DFT results

Calculations on the F-Zr pair (F_{O}–Zr_{Al}) in corundum (Al2O3) (charge -1, spin 1/2, about C1 symmetry, nucleus: O with 4 Al at 1.88 to 1.98 Å, 3.3 Å from the atom with the most spin) with HSE06 hybrid DFT yield a ¹⁷O A-tensor eigenvalue of smallest magnitude of -34.5 MHz, a principal component of A(¹⁷O) with the second-largest magnitude of -34.7 MHz, a ¹⁷O principal hyperfine coupling constant (largest in magnitude) of -49.6 MHz and a core spin-polarisation contribution to A_iso(¹⁷O) of 3.39 MHz. Calculations on a Zn atom occupying a Ge lattice site in tetragonal GeO2 (charge -1, spin 1/2, about D2h symmetry, nucleus: O with 2 Ge at 1.84 to 1.87 Å and 1 Zn at 1.95 Å, 1.95 Å from the atom with the most spin, mean of 4 alike) with HSE06 hybrid DFT yield a ¹⁷O A-tensor eigenvalue of smallest magnitude of -7.23 MHz, a principal component of A(¹⁷O) with the second-largest magnitude of -7.98 MHz, a ¹⁷O principal hyperfine coupling constant (largest in magnitude) of -96.1 MHz and a core spin-polarisation contribution to A_iso(¹⁷O) of 24.6 MHz. Calculations on an Ag atom occupying a Zr lattice site in baddeleyite (ZrO2) (charge -2, spin 1/2, about C1 symmetry, nucleus: O with 2 Zr at 1.99 to 2.08 Å and 1 Ag at 2.07 Å, 2.07 Å from the atom with the most spin) with HSE06 hybrid DFT yield a ¹⁷O A-tensor eigenvalue of smallest magnitude of -39.2 MHz, a principal component of A(¹⁷O) with the second-largest magnitude of -40.1 MHz, a ¹⁷O principal hyperfine coupling constant (largest in magnitude) of -104 MHz and a core spin-polarisation contribution to A_iso(¹⁷O) of 17.7 MHz. With HSE06 hybrid DFT, we obtain for the C-Ge pair (C_{O}–Ge_{Ga}) in β-Ga2O3 (C2/m) (charge 0, spin 1/2, on the Ga site with 4 O at a mean 1.84 Å and the O site with 3 Ga at a mean 1.87 Å, about C1 symmetry, nucleus: O with 1 Ge at 1.79 Å and 2 Ga at 1.98 to 2.03 Å, 2.97 Å from the atom with the most spin) a ¹⁷O A-tensor eigenvalue of smallest magnitude of -4.65 MHz, a principal component of A(¹⁷O) with the second-largest magnitude of -4.86 MHz, a ¹⁷O principal hyperfine coupling constant (largest in magnitude) of -14.7 MHz and a core spin-polarisation contribution to A_iso(¹⁷O) of 2.39 MHz. Calculations on the C-S pair (C_{Si}–S_{O}) in alpha-quartz SiO2 (P3221) (charge +1, spin 1/2, about C1 symmetry, nucleus: O with 2 Si at 1.61 Å, 3.29 Å from the atom with the most spin) with HSE06 hybrid DFT yield a ¹⁷O A-tensor eigenvalue of smallest magnitude of -4.94 MHz, a principal component of A(¹⁷O) with the second-largest magnitude of -4.98 MHz, a ¹⁷O principal hyperfine coupling constant (largest in magnitude) of -10.3 MHz and a core spin-polarisation contribution to A_iso(¹⁷O) of 1.17 MHz. Calculations on the W-H pair (W_{Hf}–H_{i}) in HfZrO4 (Pc) (polar orthorhombic phase, Hf and Zr in alternate (001) planes, charge 0, spin 1/2, about C1 symmetry, nucleus: O with 1 Hf at 2.10 Å, 1 H at 2.11 Å, 2 Zr at 2.15 to 2.26 Å and 1 W at 2.22 Å, 2.22 Å from the atom with the most spin) with HSE06 hybrid DFT yield a ¹⁷O A-tensor eigenvalue of smallest magnitude of 0.17 MHz, a principal component of A(¹⁷O) with the second-largest magnitude of 5.51 MHz, a ¹⁷O principal hyperfine coupling constant (largest in magnitude) of 9.23 MHz and a core spin-polarisation contribution to A_iso(¹⁷O) of -0.29 MHz. Calculations on the N-Ta pair (N_{O}–Ta_{Hf}) in m-HfO2 (charge +1, spin 1/2, on the O site with 3 Hf at a mean 2.08 Å, about C1 symmetry, nucleus: O with 3 Hf at 2.03 to 2.16 Å, 2.8 Å from the atom with the most spin) with HSE06 hybrid DFT (remark: this charge is never the stable one) yield a ¹⁷O A-tensor eigenvalue of smallest magnitude of -4.60 MHz, a principal component of A(¹⁷O) with the second-largest magnitude of -4.88 MHz, a ¹⁷O principal hyperfine coupling constant (largest in magnitude) of -19.2 MHz and a core spin-polarisation contribution to A_iso(¹⁷O) of 3.87 MHz. Calculations on a Sb atom occupying a Hf lattice site in HfSiO4 (I41/amd) (charge 0, spin 1/2, about D2d symmetry, nucleus: O with 1 Si at 1.62 Å, 1 Hf at 2.11 Å and 1 Sb at 2.31 Å, 2.31 Å from the atom with the most spin, mean of 4 alike) with HSE06 hybrid DFT (remark: this charge is never the stable one) yield a ¹⁷O A-tensor eigenvalue of smallest magnitude of -12.8 MHz, a principal component of A(¹⁷O) with the second-largest magnitude of -12.8 MHz, a ¹⁷O principal hyperfine coupling constant (largest in magnitude) of -39.8 MHz and a core spin-polarisation contribution to A_iso(¹⁷O) of 7.03 MHz. With HSE06 hybrid DFT, we obtain for the Mg-O pair (Mg_{Si}–O_{i}) in 4H-SiC (4H polytype, charge -1, spin 1/2, on the quasi-cubic site of Si, about Cs symmetry, nucleus: O with 1 C at 1.35 Å, 1 Si at 1.63 Å and 1 Mg at 1.94 Å, part of the defect, 1.35 Å from the atom with the most spin) a ¹⁷O A-tensor eigenvalue of smallest magnitude of -7.32 MHz, a principal component of A(¹⁷O) with the second-largest magnitude of -8.73 MHz, a ¹⁷O principal hyperfine coupling constant (largest in magnitude) of -58.2 MHz and a core spin-polarisation contribution to A_iso(¹⁷O) of 11.8 MHz. Calculations on the Ca-Zr pair (Ca_{Y}–Zr_{Y}) in cubic Y2O3 (charge +1, spin 1/2, on the Y site with 6 O at a mean 2.28 Å and the Y site with 6 O at a mean 2.28 Å, about C1 symmetry, nucleus: O with 4 Y at 2.26 to 2.35 Å, 2.83 Å from the atom with the most spin) with HSE06 hybrid DFT yield a ¹⁷O A-tensor eigenvalue of smallest magnitude of 3.20 MHz, a principal component of A(¹⁷O) with the second-largest magnitude of 3.29 MHz, a ¹⁷O principal hyperfine coupling constant (largest in magnitude) of -31.9 MHz and a core spin-polarisation contribution to A_iso(¹⁷O) of 9.95 MHz. Calculations on N on O's site next to N on O's site in anatase TiO2 (I41/amd) (charge +1, spin 1/2, about Cs symmetry, nucleus: O with 3 Ti at 1.92 to 1.99 Å, 2.9 Å from the atom with the most spin, mean of 2 alike) with HSE06 hybrid DFT (remark: this charge is never the stable one) yield a ¹⁷O A-tensor eigenvalue of smallest magnitude of -0.29 MHz, a principal component of A(¹⁷O) with the second-largest magnitude of -0.46 MHz, a ¹⁷O principal hyperfine coupling constant (largest in magnitude) of -8.13 MHz and a core spin-polarisation contribution to A_iso(¹⁷O) of 1.67 MHz. With HSE06 hybrid DFT, we obtain for B on Si's site next to B on Si's site in Si2N2O (Cmc21) (charge -1, spin 1/2, about C1 symmetry, nucleus: O with 2 Si at 1.62 to 1.63 Å, 2.82 Å from the atom with the most spin) a ¹⁷O A-tensor eigenvalue of smallest magnitude of -0.52 MHz, a principal component of A(¹⁷O) with the second-largest magnitude of -0.59 MHz, a ¹⁷O principal hyperfine coupling constant (largest in magnitude) of -9.80 MHz and a core spin-polarisation contribution to A_iso(¹⁷O) of 2.27 MHz. With HSE06 hybrid DFT, we obtain for the N-vacancy pair (N_{O}–Va_{In}) in bixbyite In2O3 (charge 0, spin 1, on the In site with 6 O at a mean 2.19 Å, about C1 symmetry, nucleus: O with 1 N at 1.24 Å, 1.24 Å from the atom with the most spin) a ¹⁷O A-tensor eigenvalue of smallest magnitude of 23.5 MHz, a principal component of A(¹⁷O) with the second-largest magnitude of -54.0 MHz, a ¹⁷O principal hyperfine coupling constant (largest in magnitude) of -56.6 MHz and a core spin-polarisation contribution to A_iso(¹⁷O) of 42.7 MHz. Calculations on the B-Ti pair (B_{Mg}–Ti_{Mg}) in MgO (charge 0, spin 3/2, about C1 symmetry, nucleus: O with 1 B at 1.54 Å and 5 Mg at 2.08 to 2.33 Å, 4.44 Å from the atom with the most spin) with HSE06 hybrid DFT (remark: a state with opposed spins is lower; the ground state is unsure) yield a ¹⁷O A-tensor eigenvalue of smallest magnitude of -19.4 MHz, a principal component of A(¹⁷O) with the second-largest magnitude of -19.7 MHz, a ¹⁷O principal hyperfine coupling constant (largest in magnitude) of -25.6 MHz and a core spin-polarisation contribution to A_iso(¹⁷O) of 0.98 MHz. With HSE06 hybrid DFT, we obtain for the N interstitial in ZnO (charge 0, spin 1/2, about Cs symmetry, nucleus: O with 4 Zn at 1.95 to 1.98 Å, 2.99 Å from the atom with the most spin, mean of 2 alike) a ¹⁷O A-tensor eigenvalue of smallest magnitude of -3.62 MHz, a principal component of A(¹⁷O) with the second-largest magnitude of -3.77 MHz, a ¹⁷O principal hyperfine coupling constant (largest in magnitude) of -7.91 MHz and a core spin-polarisation contribution to A_iso(¹⁷O) of 0.81 MHz.